DFT results

With transition-state theory with Eckart tunneling on r2SCAN-D4//ωB97X-D3(BJ), we obtain for MoF5 + BH3 → MoHF4 + BH2F (gas-phase ligand exchange) (remark: not checked against measurements; in ωB97M-V at 300 °C it's limited by collisions, so only an upper bound; overstated, as the saddle lies below the reactants) a log10 of the rate constant in cm³ molecule⁻¹ s⁻¹ (100 °C, high-pressure limit) of -9.2, a log10 of the rate constant in cm³ molecule⁻¹ s⁻¹ (200 °C, high-pressure limit) of -9.2, a log10 of the rate constant in cm³ molecule⁻¹ s⁻¹ (300 °C, high-pressure limit) of -9.2 and a log10 of the rate constant in cm³ molecule⁻¹ s⁻¹ (400 °C, high-pressure limit) of -9.3.
Calculations on an antiparallel bilayer of boron phosphide on MoS2 sliding from AbA Ba to AbA Cb stacking (sites labeled bottom to top, uppercase for anions and lowercase for cations, strained to the same lattice parameter) with optB86b-vdW (remark: not checked against measurements) yield a lattice constant of 3.187 Å, a change in the electrostatic potential step (vacuum above minus below) of 135.2 mV and a switchable 2D polarization (half the magnitude of the change in the vertical dipole per area) of 0.599 pC/m.
Calculations on the reaction W(CH3)* → W* + CH3* on Si-terminated tetragonal WSi2(112) with harmonic transition-state theory on rev-vdW-DF2 (remark: this method missed its lab check on barriers; the saddle has no imaginary mode on a rigid slab; an earlier saddle may be higher) yield a log10 of the forward rate constant in s⁻¹ (200 °C) of 7.6, a log10 of the forward rate constant in s⁻¹ (300 °C) of 8.3, a log10 of the forward rate constant in s⁻¹ (400 °C) of 8.8 and a log10 of the backward rate constant in s⁻¹ (300 °C, per site at unit coverages) of 9.6.
Calculations on B1 MgO with 8 substitutional Sr on the Mg sublattice per 16-formula-unit supercell (one SQS supercell relaxed to zero stress, P1 symmetry, apc ≤ bpc ≤ cpc, monodomain, fixed-strain response at T = 0 K) with DFT (LDA) (remark: the same calculation in r2SCAN+rVV10 missed its lab check; r2SCAN+rVV10 misses the rise in permittivity seen in real (Be,Mg)O films) yield a mean static permittivity of 14.2, a static permittivity along a of 12.8, a static permittivity along b of 14.7 and a static permittivity along c of 14.9.
With hybrid DFT (HSE06), we obtain for selenium incorporated on the oxygen sublattice in monoclinic HfO2 (4-coordinate O site, mean O–Hf bond length 2.20 Å, spin-only moments 1 μB (charge +5) and 0 μB (charge +4)) (remark: it has rearranged away from the named sites; one charge is never the lowest (negative U); an unsure charge correction; the host also self-traps holes; such barriers missed their lab check, and real ones can be far lower) a classical capture barrier from the configuration-coordinate curves (hole capture at charge +4) of 0.19 eV and a Marcus capture barrier (hole capture at charge +4) of 0.19 eV.
With transition-state theory on HSE06-D3(BJ)//r2SCAN+rVV10, we obtain for the reaction SiH2I2 → SiH2I* + I* (opening one of the surface's Si-Si bonds) on Si(100)-2×1:H, with a single H on every dimer atom (surface cell area 1.18 nm², p = 10 Pa) (remark: r2SCAN+rVV10 missed its lab check on sticking probabilities; with estimated vibrations) a log10 of the net rate per site in s⁻¹, ignoring competing reactions (150 °C) of -15.1, a log10 of the net rate per site in s⁻¹, ignoring competing reactions (250 °C) of -12.2, a log10 of the net rate per site in s⁻¹, ignoring competing reactions (350 °C) of -10.2 and a log10 of the net rate per site in s⁻¹, ignoring competing reactions (450 °C) of -9.0.
Calculations on an O atom (bonded to 1 In, 1 Ga and 1 Zn; 3.34 Å from the defect) at an O vacancy (charge +2; the missing O was bonded to 1 Ga and 3 Zn; nearest metals Zn at 1.9 Å, Zn at 2.4 Å, Ga at 2.8 Å, Zn at 3.0 Å and Zn at 3.1 Å) in amorphous In-Ga-Zn oxide (In:Ga:Zn = 1:3:6) with LAK on r2SCAN geometries (remark: such values missed their lab check; a learned potential made the glass) yield a quadrupole coupling C_Q of ¹⁷O of 4.74 MHz.
Calculations on the gas-phase reaction Ag(tfac) → Ag + tfac (tfac: trifluoroacetylacetonato) with r2SCAN-D4//PBE0-D3(BJ) (remark: not checked against measurements) yield a bond dissociation enthalpy at 298 K of 247.8 kJ/mol.
Calculations on an O atom (bonded to 4 In; 3.00 Å from the defect) at an O vacancy holding two H (charge 0; as two H on metals; the missing O was bonded to 2 In and 2 Zn; nearest metals Zn at 1.9 Å, In at 2.2 Å, Zn at 2.5 Å, In at 2.5 Å and Zn at 3.0 Å) in amorphous oxide with a metal composition of In:Ga:Zn = 3:1:1 with DFT (r2SCAN) (remark: not checked against measurements; a learned potential made the glass; with the core hole its sign may differ) yield an initial-state O 1s binding-energy shift (relative to its element's mean in the defect-free film) of 0.36 eV and an initial-state O 1s binding-energy shift (relative to the same atom without the defect) of 0.09 eV.
Calculations on dichlorobis(cyclopentadienyl)hafnium adsorbed on a full inhibitor layer of (dimethylamino)trimethylsilane (bound by SiMe3(NMe2) → SiC5H14N* + ½ H2; 2.0 per nm²) on clean tungsten (110) surface (in-plane cell area 1.48 nm²) with r2SCAN+rVV10 yield a shortest distance from the molecule's Cl to an inhibitor's H of 2.83 Å, a height of the precursor's Hf above the undisturbed layer's top heavy atom of 2.2 Å and a net Bader charge of the adsorbed molecule of -0.02 e.
With hybrid DFT (HSE06), we obtain for Cl on O's site next to a vacancy of O in monoclinic ZrO2 in P21/c (charge -2, spin 1/2, on the O site with 4 Zr at a mean 2.21 Å and the O site with 3 Zr at a mean 2.09 Å, about C1 symmetry, nucleus: Zr with 5 O at 2.13 to 2.45 Å and 1 Cl at 2.41 Å, 3.19 Å from the atom with the most spin) (remark: hardly checked against measurements for such a metal; much of the isotropic part may be the PAW potential's error; the isotropic part is numerically unsure by about 3 MHz; the orbital term is left out, and may be large; the isotropic part lacks core polarization) a principal ⁹¹Zr hyperfine value (smallest in size) of 6.70 MHz, a principal ⁹¹Zr hyperfine value (middle in size) of -9.44 MHz and a principal ⁹¹Zr hyperfine value (largest in size) of -11.6 MHz.
Calculations on H2 adsorbed on a full inhibitor layer of 3-hexyne (bound by hexyne + H* → C6H11*; 2.7 per nm²) on amorphous TiO2 film surface with an areal OH density of 4.1/nm² (in-plane cell area 1.46 nm²) with HSE06-D3(BJ)//r2SCAN+rVV10 (remark: r2SCAN+rVV10 missed its lab check on layers' densities and losses; one patch of a glass that a learned potential made) yield a molecular adsorption energy (negative if bound) of -0.09 eV.